Simulation summary

a-As2Se3, one NH3 molecule, one amorphous cell, at the diffusion path's bottleneck, nearest atom 2.09 Å from its center in the gas-free matrix, minimum penetrant–matrix distance N–As 2.48 Å by rev-vdW-DF2 on r2SCAN+rVV10 geometries (remark: not checked against measurements; a learned potential made the glass; a lower path may be missing; counted from a lower form of the glass) -> energy barrier for diffusion along the easiest path through the glass (highest point minus lowest-energy site) 0.62 eV
a-La2Si2O7, one Ne atom, one amorphous cell, at the diffusion path's bottleneck, nearest atom 1.87 Å from its center in the gas-free matrix, minimum penetrant–matrix distance Ne–O 2.37 Å by rev-vdW-DF2 on r2SCAN+rVV10 geometries (remark: not checked against measurements; a learned potential made the glass; bonds of the glass change; the gas only turns or shifts at the saddle; counted from a lower form of the glass; a structure isn't fully relaxed; the top is approximate, as no saddle converged) -> energy barrier for diffusion along the easiest path through the glass (highest point minus lowest-energy site) 1.38 eV
a-TiSi2O6, one HCl molecule, at one cell's bottleneck, in a ring of 2 Ti, 4 Si and 6 O atoms, centred 1.8 Å from the nearest atom of the undisturbed glass, closest contact H to O 2.14 Å by r2SCAN+rVV10 (remark: not checked against measurements; a learned potential made the glass; for the intact gas, which may also react with the glass; counted from a lower form of the glass) -> energy barrier for diffusion along the easiest path through the glass (highest point minus lowest-energy site) 1.82 eV
a-LaAlO3, one N2 molecule, one amorphous cell, at the diffusion path's bottleneck, nearest atom 1.44 Å from its center in the gas-free matrix, minimum penetrant–matrix distance N–O 2.56 Å by PBE0-D3(BJ) on r2SCAN+rVV10 geometries (remark: not checked against measurements; a learned potential made the glass; bonds of the glass change; what the saddle joins is unconfirmed; the barrier is only a lower bound for its path; a lower path may be missing; counted from a lower form of the glass; the top is approximate, as no saddle converged) -> energy barrier for diffusion along the easiest path through the glass (highest point minus lowest-energy site) 2.42 eV